{"compound": "Cu", "space_group": "#225", "system": "Mo-Ti pair (Mo on Cu's site and Ti on Cu's site), supercell size: 108 sites", "method": "PBEsol on rescaled r2SCAN geometries", "remark": "not checked against measurements; the interaction reaches far, so further shells and periodic images may matter; only an order of magnitude, with no vibrational entropy", "log10 of the equilibrium association constant K = [XY]/([X][Y]) in dilute solution at 100 °C (pair and free-solute concentrations per host atom)": 7.0, "log10 of the equilibrium association constant K = [XY]/([X][Y]) in dilute solution at 400 °C (pair and free-solute concentrations per host atom)": 4.4}
{"compound": "Na2Si2O5 in the amorphous state", "system": "one H2O molecule, at one cell's bottleneck, in a ring of 1 Na, 5 Si and 6 O atoms, centred 2.21 Å from the nearest atom of the undisturbed glass, closest contact H to O 1.58 Å", "method": "rev-vdW-DF2 on r2SCAN+rVV10 geometries", "remark": "not checked against measurements; a learned potential made the glass; for the intact gas, which may also react with the glass; a lower path may be missing", "percolation barrier for permeation through the glass, measured from the free gas [eV]": 0.27, "Ea for diffusion (highest transition state on the easiest route through the glass vs. the most stable site) [eV]": 1.40}
{"compound": "SiH2I2* → SiHI2* + H* on Si-terminated C54-TiSi2(111) with preadsorbed CH3CH(CH3)O at 4.4 nm⁻²", "system": "surface cell area 1.36 nm²", "method": "harmonic transition-state theory on RPBE//rev-vdW-DF2", "remark": "the surface itself rearranges; the layer rearranges into a higher form than its reference, and a lower one may exist; the layer has a lower arrangement that the search missed; counts from the reactant's rearranged layer; the top may be too high, as its layer is in a higher form than the reactant's; the search may have missed a lower arrangement of the layer", "common logarithm of the rate constant of the back reaction in s⁻¹ per site, at 300 °C and unit coverages": 3.2}
{"compound": "alpha-Al2O3", "system": "Tc at the Al position, charge +2, spin 1, about C1 symmetry, nucleus: Tc with 6 O at 1.85 to 1.99 Å, part of the defect and with the most spin", "method": "r2SCAN on HSE06 geometries", "spin density integrated over the atom's Voronoi cell [electrons]": 1.524}
{"compound": "phosphorus adatom on palladium (111)", "method": "transition-state theory on PBEsol", "remark": "the same calculation in r2SCAN+rVV10 missed its lab check on barriers", "k_hop per path along the easiest direction (T = 25 °C) [s⁻¹]": 7.4e+07, "k_hop per path along the easiest direction (T = 100 °C) [s⁻¹]": 7.2e+08, "k_hop per path along the easiest direction (T = 250 °C) [s⁻¹]": 9.6e+09, "k_hop per path along the easiest direction (T = 400 °C) [s⁻¹]": 4.1e+10}
{"compound": "GeS2 in the amorphous state", "system": "reaction Ge-S + NH3 → Ge-NH2 + H-S of one molecule with one Ge-S bond, one bond chosen as representative, 2.22 Å long, coordination 4 S at the attacked Ge and 2 Ge at the leaving S, angle at that S 100°", "method": "transition-state theory on r2SCAN+rVV10", "remark": "not checked against measurements; a learned potential made the glass; other bonds change too; the highest of 2 saddles; includes the molecule's move from another atom, where it may react more easily; no tunnelling or back reaction", "decadic logarithm of the kinetic prefactor in s⁻¹ with the zero-point vibrational term at 25 °C": 13.3, "log10 rate coefficient (s⁻¹, molecule already at the bond, 400 °C)": 3.9, "decadic logarithm of the kinetic prefactor in s⁻¹ with the zero-point vibrational term at 400 °C": 12.9, "log10 rate coefficient (s⁻¹, molecule already at the bond, 900 °C)": 7.6, "decadic logarithm of the kinetic prefactor in s⁻¹ with the zero-point vibrational term at 900 °C": 12.8}
{"compound": "adlayer of dmap on Al/Cu-terminated θ-CuAl2(101)", "system": "1.88 nm² cell, dmap: 1-dimethylamino-2-propoxide", "method": "rev-vdW-DF2", "remark": "not checked against measurements; the surface itself rearranges; a forced packing, past saturation", "adsorbate formation energy, averaged over the adlayer at 4.8/nm², with respect to CH4(g), H2O(g), NH3(g) and H2(g) [eV]": 3.62}
{"compound": "the gas-phase dissociative electron attachment e⁻ + TeMe(OtBu) → Te(OtBu) + CH3⁻", "method": "r2SCAN-D4//ωB97X-D3(BJ)", "remark": "not checked against measurements", "Eth (thermochemical, 0 K) [eV]": 2.16}
{"compound": "[WOF3(OH)(H2O)]⁻(aq)", "system": "distorted Oh, 2S+1 = 2", "method": "ωB97M-V/SMD//B3LYP-D4 with no outer waters", "atomic spin population of tungsten": 0.93}
{"compound": "the gas-phase protolysis MoO2Cl2 + CH3C(O)OH → MoO2(CH3C(O)O)Cl + HCl", "method": "ωB97X-D3(BJ)", "Mo–Cl interatomic distance for the bond that reacts in the first reactant [Å]": 2.24, "BO_Mayer(Mo–Cl) of the reacting bond in reactant 1": 1.00, "Hirshfeld charge of Mo in the first reactant [e]": 0.89, "bond distance d(H–O) (reactant 2, reacting bond) [Å]": 0.97, "MBO of the reacting H–O bond in reactant 2": 0.95}
{"compound": "the reaction CF2C(O)CHC(CF)O* → CC(O)CHC(CF2)O* + F* on Al/Cu-terminated η2-CuAl(001) (axes b < c < a)", "method": "RPBE//rev-vdW-DF2", "forward barrier Ea,fwd, referenced to the adsorbed reactant [eV]": 0.37}
{"compound": "bixbyite In2O3", "space_group": "#206", "system": "Zr at the In position next to an In vacancy, charge -1, spin 1/2, on the In site with 6 O at a mean 2.18 Å and the In site with 6 O at a mean 2.19 Å, about C1 symmetry, nucleus: Zr with 6 O at 1.97 to 2.26 Å, part of the defect, 5.37 Å from the atom with the most spin", "method": "HSE06", "remark": "this charge is never the stable one", "spin density integrated over the atom's Voronoi cell [electrons]": 0.000}
{"compound": "m-ZrO2", "system": "C at the O position next to Ca at the Zr position, charge -1, spin 1/2, on the O site with 3 Zr at a mean 2.09 Å, about C1 symmetry, nucleus: O with 3 Zr at 2.06 to 2.10 Å, 2.77 Å from the atom with the most spin", "method": "PBEsol on HSE06 geometries", "a_iso(¹⁷O) [MHz]": -10.9, "electron–nuclear dipolar coupling constant T for ¹⁷O (A∥ = A_iso + 2T) [MHz]": -4.77, "¹⁷O quadrupolar coupling constant CQ [MHz]": -0.64, "spin density integrated over the atom's Voronoi cell [electrons]": 0.033}
{"compound": "amorphous oxide of Ga and Zn in the atomic ratio 5:1", "system": "O atom (bonded to 2 Ga and 1 Zn; 2.97 Å from the defect) at an O vacancy (charge 0; the missing O was bonded to 3 Ga; nearest metals Ga at 1.6 Å, Ga at 1.7 Å, Ga at 2.3 Å, Ga at 3.2 Å and Ga at 3.3 Å)", "method": "HSE06 on r2SCAN geometries", "remark": "such values missed their lab check; a learned potential made the glass; includes a lasting rearrangement of the glass", "NQCC C_Q for ¹⁷O [MHz]": 5.12}
{"compound": "amorphous oxide of In and Ga in the atomic ratio 1:2", "system": "O atom (bonded to 2 In and 1 Ga; 2.51 Å from the defect) at interstitial H (charge +1; as a hydroxyl; nearest metals Ga at 2.3 Å, In at 2.6 Å, In at 2.6 Å, Ga at 2.7 Å and Ga at 2.7 Å)", "method": "r2SCAN", "remark": "not checked against measurements; a learned potential made the glass; without the cell's charged background, about 0.2 eV higher per unit of positive charge; with the core hole its sign may differ", "initial-state contribution to the O 1s binding energy shift from the average over O atoms in the defect-free film [eV]": 0.08, "initial-state ΔBE(O 1s) vs. the same atom without the defect [eV]": 0.02}
{"compound": "Ru1 Ti1", "space_group": "#221", "system": "Ca diffusion by exchange with a vacancy, at a Ti lattice site with a paired Ti vacancy, rich limits bounded by the pure elements or by spontaneously forming vacancies, no competing compounds included", "method": "optB86b-vdW on r2SCAN geometries", "remark": "the same calculation in r2SCAN missed its lab check; may not be converged with the cell's size; an upper bound; diffusion in real samples may be far faster", "activation energy of diffusion with equilibrium vacancies, Ru-rich [eV]": 4.54, "activation energy of diffusion with equilibrium vacancies, Ti-rich [eV]": 6.07}
{"compound": "Ag-doped Σ7 (0001) twist grain boundary of hcp Ru", "system": "taking the place of ruthenium atoms, 0.75 solute atoms per square nanometre", "method": "PBEsol + Landauer transport", "remark": "the same calculation in r2SCAN missed its lab check on pure metals' clean boundaries; may not be converged", "excess specific resistance relative to the clean boundary [fΩ m²]": 0.006, "specific resistance (resistance × area) [fΩ m²]": 0.631, "mean electron reflection probability [%]": 51.4, "Landauer conductance per unit area [×10¹⁵ S/m²]": 0.8148}
{"compound": "amorphous oxide of In and Zn in the atomic ratio 1:1", "system": "O atom (bonded to 3 In and 1 Zn; 2.71 Å from the defect) at an O vacancy holding two H (charge +2; as one H on metal and a hydroxyl; the missing O was bonded to 2 In and 2 Zn; nearest metals Zn at 1.9 Å, In at 2.1 Å, Zn at 2.6 Å, In at 3.0 Å and In at 3.6 Å)", "method": "LAK on r2SCAN geometries", "remark": "such values missed their lab check; a learned potential made the glass", "NQCC C_Q for ¹⁷O [MHz]": -1.25}
{"compound": "low-cristobalite SiO2 (101) facet carrying trimethylsilyloxy groups at 2.4/nm² and OH at 2.4/nm²", "system": "N atom (in a molecule with no bond to the surface; bonded to N and C) of intact adsorbed benzotriazole, θ = 0.61 nm⁻²", "method": "HSE06 ΔSCF on r2SCAN+rVV10 geometries", "remark": "its lab check passed, but had no case like this; one of several forms of this termination", "N 1s BE (vs. E_vac of the adsorbate-free surface, one-point calibration to experiment) [eV]": 404.64}
{"compound": "amorphous InGaZnO_x (In/Ga/Zn molar ratio 2/1/1)", "system": "O atom (neighbours In at 2.07 Å (which has 5 O), In at 2.23 Å (6 O), In at 2.27 Å (6 O), In at 2.39 Å (5 O); 2.26 Å from the defect) at an O vacancy (charge +2; the missing O was bonded to 3 In and 1 Ga; nearest metals In at 2.2 Å, In at 2.3 Å, Ga at 2.4 Å, In at 2.5 Å and In at 3.3 Å), broadening width 1 eV, energies corrected to reproduce the experimental peak in ZnO", "method": "LAK with a full core hole on r2SCAN geometries", "remark": "not checked against measurements; a learned potential made the glass", "maximum cross-section σ_max of the 1st of 2 O K-edge absorption peaks [Mb]": 1.16, "O K-edge absorption cross section at the 2nd of 2 peaks [Mb]": 0.67}
{"compound": "amorphous In-Ga oxide (In:Ga = 1:5)", "system": "Ga atom (bonded to 5 O; 3.26 Å from the defect) at an O vacancy (charge 0; the missing O was bonded to 3 Ga; nearest metals Ga at 1.5 Å, Ga at 1.6 Å, Ga at 2.1 Å, Ga at 3.3 Å and Ga at 3.4 Å)", "method": "HSE06 on r2SCAN geometries", "remark": "such values missed their lab check; a learned potential made the glass", "⁷¹Ga C_Q [MHz]": -16.8}
{"compound": "Ga1 N1", "system": "Be at the Ga position next to P at the N position, charge 0, spin 1/2, about Cs symmetry, nucleus: P with 3 Ga at 2.24 to 2.25 Å and 1 Be at 2.25 Å, part of the defect and with the most spin", "method": "r2SCAN on HSE06 geometries", "remark": "the isotropic part lacks core polarization", "A_iso(³¹P) [MHz]": 290, "anisotropic part of the ³¹P hyperfine tensor, (A∥ − a_iso)/2 [MHz]": 178}
{"compound": "surface reaction TaF5_ad → TaF4_ad + F_ad on Si-terminated TaSi2(10-12) in the presence of 6.5 coadsorbed I per nm²", "system": "surface cell area 1.53 nm²", "method": "harmonic transition-state theory on r2SCAN+rVV10//rev-vdW-DF2", "remark": "the same calculation in rev-vdW-DF2 missed its lab check on clean surfaces' barriers; the search may have missed a lower arrangement of the layer; may be too fast, as any rise to the separated fragments isn't counted", "log10 of the reactive sticking probability at 300 °C, assuming no blocking by the layer": -13.2}
{"compound": "ferroelectric orthorhombic (Pca2_1) ZrO2 with 3.12% uncompensated oxygen vacancies (per O site)", "system": "film normal (111), 0% biaxial strain, Zr32O62 supercell, collective polarization reversal through Pbcm (No. 57), oxygen crossing the cation planes", "method": "r2SCAN+rVV10", "transition-state volume per cation [Å^3]": 33.04, "calculated electronic band gap (at the transition state) [eV]": 1.91}